Calculated properties

[binary-encounter-Bethe (BEB) theory on Hartree-Fock orbitals with an ωB97M-V threshold] gaseous Mo(CO)5(OH2), name: aquapentacarbonylmolybdenum (remark: not checked against measurements; its ionization threshold is unsure; Hartree-Fock's electronic state may differ from DFT's): total electron-impact ionization cross section at 50 eV = 18.5 Å², total electron-impact ionization cross section at 70 eV = 20.5 Å², total electron-impact ionization cross section at 100 eV = 20.8 Å², total electron-impact ionization cross section at 200 eV = 17.6 Å², total electron-impact ionization cross section at 500 eV = 10.9 Å², total electron-impact ionization cross section at 1000 eV = 6.75 Å²
[binary-encounter-Bethe (BEB) theory on Hartree-Fock orbitals with an ωB97M-V threshold] gaseous TaCl3, name: tantalum trichloride (remark: not checked against measurements; Hartree-Fock's electronic state may differ from DFT's; a ground state's spin is unsure; spin-contaminated): total electron-impact ionization cross section at 50 eV = 13.1 Å², total electron-impact ionization cross section at 70 eV = 13.6 Å², total electron-impact ionization cross section at 100 eV = 13.1 Å², total electron-impact ionization cross section at 200 eV = 10.2 Å², total electron-impact ionization cross section at 500 eV = 5.87 Å², total electron-impact ionization cross section at 1000 eV = 3.53 Å²
[binary-encounter-Bethe (BEB) theory on Hartree-Fock orbitals with an ωB97M-V threshold] gaseous Mo(CO)2(NO), name: dicarbonyl(nitrosyl)molybdenum (remark: not checked against measurements; its ionization threshold is unsure; Hartree-Fock's electronic state may differ from DFT's): total electron-impact ionization cross section at 50 eV = 11.8 Å², total electron-impact ionization cross section at 70 eV = 12.9 Å², total electron-impact ionization cross section at 100 eV = 13.1 Å², total electron-impact ionization cross section at 200 eV = 11.0 Å², total electron-impact ionization cross section at 500 eV = 6.83 Å², total electron-impact ionization cross section at 1000 eV = 4.24 Å²
[binary-encounter-Bethe (BEB) theory on Hartree-Fock orbitals with an ωB97M-V threshold] gaseous WI2, name: tungsten diiodide (remark: not checked against measurements; Hartree-Fock's electronic state may differ from DFT's): total electron-impact ionization cross section at 50 eV = 15.4 Å², total electron-impact ionization cross section at 70 eV = 15.2 Å², total electron-impact ionization cross section at 100 eV = 14.0 Å², total electron-impact ionization cross section at 200 eV = 10.4 Å², total electron-impact ionization cross section at 500 eV = 5.79 Å², total electron-impact ionization cross section at 1000 eV = 3.44 Å²
[binary-encounter-Bethe (BEB) theory on Hartree-Fock orbitals with an ωB97M-V threshold] gaseous Ag(N2), name: (dinitrogen)silver (remark: not checked against measurements; Hartree-Fock's electronic state may differ from DFT's): total electron-impact ionization cross section at 50 eV = 7.28 Å², total electron-impact ionization cross section at 70 eV = 7.78 Å², total electron-impact ionization cross section at 100 eV = 7.76 Å², total electron-impact ionization cross section at 200 eV = 6.57 Å², total electron-impact ionization cross section at 500 eV = 4.13 Å², total electron-impact ionization cross section at 1000 eV = 2.58 Å²
[binary-encounter-Bethe (BEB) theory on Hartree-Fock orbitals with an ωB97M-V threshold] gaseous PhNHMe, name: N-methylaniline (remark: not checked against measurements): total electron-impact ionization cross section at 50 eV = 16.7 Å², total electron-impact ionization cross section at 70 eV = 17.7 Å², total electron-impact ionization cross section at 100 eV = 17.3 Å², total electron-impact ionization cross section at 200 eV = 13.7 Å², total electron-impact ionization cross section at 500 eV = 8.04 Å², total electron-impact ionization cross section at 1000 eV = 4.88 Å²
[binary-encounter-Bethe (BEB) theory on Hartree-Fock orbitals with an ωB97M-V threshold] gaseous Zr(OMe), name: methoxozirconium (remark: not checked against measurements; Hartree-Fock's electronic state may differ from DFT's): total electron-impact ionization cross section at 50 eV = 10.2 Å², total electron-impact ionization cross section at 70 eV = 10.2 Å², total electron-impact ionization cross section at 100 eV = 9.65 Å², total electron-impact ionization cross section at 200 eV = 7.45 Å², total electron-impact ionization cross section at 500 eV = 4.34 Å², total electron-impact ionization cross section at 1000 eV = 2.62 Å²
[binary-encounter-Bethe (BEB) theory on Hartree-Fock orbitals with an ωB97M-V threshold] gaseous Pd(PMe3), name: (trimethylphosphine)palladium (remark: not checked against measurements; Hartree-Fock's electronic state may differ from DFT's): total electron-impact ionization cross section at 50 eV = 18.8 Å², total electron-impact ionization cross section at 70 eV = 19.7 Å², total electron-impact ionization cross section at 100 eV = 19.1 Å², total electron-impact ionization cross section at 200 eV = 15.2 Å², total electron-impact ionization cross section at 500 eV = 8.99 Å², total electron-impact ionization cross section at 1000 eV = 5.46 Å²
[binary-encounter-Bethe (BEB) theory on Hartree-Fock orbitals with an ωB97M-V threshold] gaseous Rh(CO)(CNMe), name: carbonyl(methyl isocyanide)rhodium (remark: not checked against measurements; Hartree-Fock's electronic state may differ from DFT's): total electron-impact ionization cross section at 50 eV = 13.5 Å², total electron-impact ionization cross section at 70 eV = 14.5 Å², total electron-impact ionization cross section at 100 eV = 14.5 Å², total electron-impact ionization cross section at 200 eV = 12.0 Å², total electron-impact ionization cross section at 500 eV = 7.28 Å², total electron-impact ionization cross section at 1000 eV = 4.48 Å²
[binary-encounter-Bethe (BEB) theory on Hartree-Fock orbitals with an ωB97M-V threshold] gaseous Ti(NEtMe)2, name: bis(ethylmethylamido)titanium (remark: not checked against measurements; Hartree-Fock's electronic state may differ from DFT's): total electron-impact ionization cross section at 50 eV = 23.5 Å², total electron-impact ionization cross section at 70 eV = 25.0 Å², total electron-impact ionization cross section at 100 eV = 24.4 Å², total electron-impact ionization cross section at 200 eV = 19.4 Å², total electron-impact ionization cross section at 500 eV = 11.5 Å², total electron-impact ionization cross section at 1000 eV = 6.96 Å²
[binary-encounter-Bethe (BEB) theory on Hartree-Fock orbitals with an ωB97M-V threshold] gaseous AlHI, name: hydridoiodoaluminium (remark: not checked against measurements): total electron-impact ionization cross section at 50 eV = 9.49 Å², total electron-impact ionization cross section at 70 eV = 9.13 Å², total electron-impact ionization cross section at 100 eV = 8.18 Å², total electron-impact ionization cross section at 200 eV = 5.78 Å², total electron-impact ionization cross section at 500 eV = 3.11 Å², total electron-impact ionization cross section at 1000 eV = 1.82 Å²
[binary-encounter-Bethe (BEB) theory on Hartree-Fock orbitals with an ωB97M-V threshold] gaseous MoCp(CO)3, name: tricarbonyl(cyclopentadienyl)molybdenum (remark: not checked against measurements; its ionization threshold is unsure; Hartree-Fock's electronic state may differ from DFT's): total electron-impact ionization cross section at 50 eV = 20.8 Å², total electron-impact ionization cross section at 70 eV = 22.6 Å², total electron-impact ionization cross section at 100 eV = 22.5 Å², total electron-impact ionization cross section at 200 eV = 18.5 Å², total electron-impact ionization cross section at 500 eV = 11.2 Å², total electron-impact ionization cross section at 1000 eV = 6.88 Å²